crystal; method; energy change from the start [eV]
Si(001) + 3 F (structure 951291); PBEsol; -1.39
HfO2: polar orthorhombic HfO2 with 3 O removed, in charge state +2, structure 56c3ee; PBEsol; 0.40
ZrO2: monoclinic ZrO2 with 2 O, 1 Si and 1 H added, and 1 Zr removed, in charge state −1, structure 03f51e; PBEsol; 0.30
SiC: 4H-SiC with 3 C, 1 P and 1 H added, and 1 Si removed, in charge state +1, structure 518ee0; PBEsol; 0.33